{"compound": "Co8Ni13B6Sb2", "space_group": "Fm-3m", "system": "(111) surface", "method": "PET-MAD, on structures that it relaxed and DFT didn't", "remark": "on the Co side of (111), O next to Co, H to B and Co", "activation energy for dissociative chemisorption of H2O(g) (ML potential energies and geometries) [eV]": 0.04, "dissociation barrier of adsorbed H2O (MLIP, on MLIP-relaxed structures) [eV]": 0.95, "ETS for H2O dissociation (relaxed and evaluated with an ML potential) [eV]": 0.04, "dissociative adsorption energy of H2O with fragments on neighboring sites, relaxed and evaluated with a machine-learned potential [eV]": -0.50}
{"compound": "Al1 Ba1 La1 O6 Ti1", "space_group": "P4mm", "system": "(201) surface plane", "method": "r²SCAN", "E_surf [J/m²]": 1.36}
{"compound": "Li7 Nb9 O18", "space_group": "Cm", "system": "non-spin-polarized", "method": "r²SCAN", "formation energy from the elements [eV atom⁻¹]": -2.59}
{"compound": "Zr15WN16", "space_group": "P-6m2", "system": "(10-10) surface", "method": "the study of adsorption in HSE06 (starting from r2SCAN's structures)", "HSE06-calculated nitrogen adsorption energy ΔE_N [eV]": -1.52}
{"compound": "Ca2 Ga2 La1 O8 Y1", "space_group": "P2_1/m", "method": "HSEsol", "formation energy from the elements [eV atom⁻¹]": -3.00}
{"compound": "C49 zirconium disilicide", "system": "(010) surface plane", "method": "r²SCAN", "E_vac − EF [eV]": 4.21, "experiment": "ZrSi2 (Cmcm): work function 3.95 eV"}
{"compound": "Hg2ZnMnTe4", "space_group": "I-42m", "system": "face: (0 0 1)", "method": "r2SCAN+rVV10", "weighted surface energy of the Wulff shape [J/m²]": 0.34, "area fraction of the dominant facet family in the Wulff shape [%]": 47, "flatness of the Wulff polyhedron": 1.32, "Wulff shape elongation": 1, "Wulff shape sphericity Ψ": 0.90, "formation energy at a particle size of 5 nm [eV atom⁻¹]": -0.251}
{"compound": "brownmillerite dicalcium aluminate", "system": "neutral O vacancy", "method": "r²SCAN", "change in net magnetic moment per vacancy [μ_B]": 0.00}
{"compound": "F6 Ge2 O2 W1", "space_group": "Pc", "system": "(012) surface plane", "method": "r2SCAN+rVV10", "remark": "perhaps lowered by a distortion", "E_surf [J/m²]": 0.37}
{"compound": "Fe1 Pt2 V1", "space_group": "P4/mmm", "method": "r²SCAN", "incompressibility [GPa]": 237}
{"compound": "Hf3 Li4 Mg24 O40 Zn8", "space_group": "P1", "method": "r²SCAN", "shear modulus μ [GPa]": 92, "modulus of elasticity in tension [GPa]": 231}
{"compound": "Hf1 Ra1 Se3", "space_group": "Pnma", "method": "r²SCAN", "incompressibility [GPa]": 35}